Calculated properties

Calculations on Rb3KN4F2 (Cm) with AM05 (remark: doubtful: it includes the strain energy of another functional's geometry) yield an alloy formation enthalpy from the C2/m parent compounds K2N2F and Rb2N2F of 2.957 meV atom⁻¹.